Crystal & Space group & Case & Method & Vacuum work function [eV] \\
\hline
ordered NiGe$_{0.5}$Si$_{0.5}$ (010) surface & Pmc2$_{1}$, #26 & 11.3 Å film & DFT-PBE & 4.07 \\
WSiC$_{2}$ (11-20) surface & P3m1, #156 & 7.7 Å film & DFT-PBE & 4.59 \\